Simulation summary

HSE06 gives the (F_O–Mg_Zr) defect complex in monoclinic ZrO₂ (charge 0, spin 1/2, on the O site with 3 Zr at a mean 2.09 Å, about C1 symmetry, nucleus: O with 1 Mg at 2.18 Å and 2 Zr at 2.20 to 2.25 Å, with the most spin) (remark: this charge is never the stable one) a principal component of A(¹⁷O) with the smallest absolute value of 83.9 MHz, an oxygen-17 hyperfine interaction tensor eigenvalue with the middle absolute value of 84.5 MHz, an oxygen-17 hyperfine interaction tensor eigenvalue farthest from zero of -299 MHz and a core contribution to the ¹⁷O Fermi contact term of 109 MHz.

HSE06 predicts that the (C_O–Ti_Ga) defect complex in monoclinic Ga₂O₃ (charge 0, spin 1/2, on the Ga site with 6 O at a mean 2.00 Å and the O site with 3 Ga at a mean 1.87 Å, about Cs symmetry, nucleus: O with 3 Ga at 1.87 to 2.08 Å and 1 Ti at 2.14 Å, 2.86 Å from the atom with the most spin, mean of 2 alike) (remark: this charge is never the stable one) has a principal component of A(¹⁷O) with the smallest absolute value of -2.02 MHz, an oxygen-17 hyperfine interaction tensor eigenvalue with the middle absolute value of -2.19 MHz, an oxygen-17 hyperfine interaction tensor eigenvalue farthest from zero of -7.62 MHz and a core contribution to the ¹⁷O Fermi contact term of 1.07 MHz.

HSE06 predicts that Hf on Al's site next to Zr on Al's site in alpha-Al2O3 in R-3c (charge +1, spin 1/2, about C3 symmetry, nucleus: O with 3 Al at 1.85 to 2.01 Å and 1 Hf at 2.00 Å, 4.04 Å from the atom with the most spin, mean of 3 alike) has a principal component of A(¹⁷O) with the smallest absolute value of 0.52 MHz, an oxygen-17 hyperfine interaction tensor eigenvalue with the middle absolute value of 0.71 MHz, an oxygen-17 hyperfine interaction tensor eigenvalue farthest from zero of -4.13 MHz and a core contribution to the ¹⁷O Fermi contact term of 0.77 MHz.

HSE06 predicts that the point defect Co_La in hexagonal La₂O₃ in P3̄m1, trigonal (charge -2, spin 1, about C1 symmetry, nucleus: O with 1 Co at 1.91 Å and 3 La at 2.39 to 2.43 Å, 1.91 Å from the atom with the most spin, mean of 2 alike) has a principal component of A(¹⁷O) with the smallest absolute value of -0.65 MHz, an oxygen-17 hyperfine interaction tensor eigenvalue with the middle absolute value of 1.17 MHz, an oxygen-17 hyperfine interaction tensor eigenvalue farthest from zero of -5.43 MHz and a core contribution to the ¹⁷O Fermi contact term of 1.21 MHz.

HSE06 gives the point defect Na_Mg in periclase (MgO) (charge 0, spin 1/2, about Cs symmetry, nucleus: O with 5 Mg at 2.02 to 2.12 Å and 1 Na at 2.21 Å, 3.09 Å from the atom with the most spin) (remark: HSE06, which gave the structure, may spread the hole too far; its structure isn't quite that of the measured centre) a principal component of A(¹⁷O) with the smallest absolute value of 5.21 MHz, an oxygen-17 hyperfine interaction tensor eigenvalue with the middle absolute value of 5.28 MHz, an oxygen-17 hyperfine interaction tensor eigenvalue farthest from zero of -20.2 MHz and a core contribution to the ¹⁷O Fermi contact term of 7.10 MHz.

HSE06 predicts that the point defect Os_Zn in B4 ZnO (charge +3, spin 1/2, about Cs symmetry, nucleus: O with 3 Zn at 1.97 to 2.00 Å and 1 Os at 2.07 Å, 2.07 Å from the atom with the most spin) has a principal component of A(¹⁷O) with the smallest absolute value of -2.75 MHz, an oxygen-17 hyperfine interaction tensor eigenvalue with the middle absolute value of 4.05 MHz, an oxygen-17 hyperfine interaction tensor eigenvalue farthest from zero of 6.24 MHz and a core contribution to the ¹⁷O Fermi contact term of 0.27 MHz.

HSE06 gives Ga on Hf's site next to Y on Zr's site in HfZrO4 in Pc (polar orthorhombic phase, Hf and Zr in alternate (001) planes, charge -1, spin 1/2, about C1 symmetry, nucleus: O with 1 Hf at 2.04 Å, 1 Ga at 2.06 Å and 1 Zr at 2.19 Å, 2.58 Å from the atom with the most spin) (remark: this charge is never the stable one) a principal component of A(¹⁷O) with the smallest absolute value of -1.58 MHz, an oxygen-17 hyperfine interaction tensor eigenvalue with the middle absolute value of -1.85 MHz, an oxygen-17 hyperfine interaction tensor eigenvalue farthest from zero of -38.5 MHz and a core contribution to the ¹⁷O Fermi contact term of 10.2 MHz.

HSE06 predicts that the (N_O–N_O) defect complex in α-quartz GeO₂ (charge -1, spin 1/2, about C1 symmetry, nucleus: O with 2 Ge at 1.74 to 1.76 Å, 2.88 Å from the atom with the most spin) (remark: this charge is never the stable one) has a principal component of A(¹⁷O) with the smallest absolute value of -3.48 MHz, an oxygen-17 hyperfine interaction tensor eigenvalue with the middle absolute value of -3.61 MHz, an oxygen-17 hyperfine interaction tensor eigenvalue farthest from zero of -6.79 MHz and a core contribution to the ¹⁷O Fermi contact term of 0.44 MHz.

HSE06 gives the (Mg_Hf–Sn_Hf) defect complex in baddeleyite-type HfO₂ (charge -1, spin 1/2, about C1 symmetry, nucleus: O with 1 Hf at 2.17 Å, 1 Mg at 2.17 Å and 1 Sn at 2.21 Å, with the most spin) (remark: this charge is never the stable one) a principal component of A(¹⁷O) with the smallest absolute value of 82.3 MHz, an oxygen-17 hyperfine interaction tensor eigenvalue with the middle absolute value of 84.9 MHz, an oxygen-17 hyperfine interaction tensor eigenvalue farthest from zero of -300 MHz and a core contribution to the ¹⁷O Fermi contact term of 109 MHz.

HSE06 predicts that the (Ge_Si–Naᵢ) defect complex in quartz (SiO₂) in P3₂21, trigonal (charge 0, spin 1/2, about C1 symmetry, nucleus: O with 1 Si at 1.60 Å, 1 Ge at 1.91 Å and 1 Na at 2.41 Å, 1.91 Å from the atom with the most spin) (remark: this charge is never the stable one) has a principal component of A(¹⁷O) with the smallest absolute value of -96.5 MHz, an oxygen-17 hyperfine interaction tensor eigenvalue with the middle absolute value of -97.0 MHz, an oxygen-17 hyperfine interaction tensor eigenvalue farthest from zero of -182 MHz and a core contribution to the ¹⁷O Fermi contact term of 22.1 MHz.